Calculated properties

rev-vdW-DF2 run on CuBr2 (C2/m) (remark: has imaginary modes; open d shells are described poorly without a U) finished: shortest Br-Br distance = 3.366 Å, shortest Br-Cu distance = 2.424 Å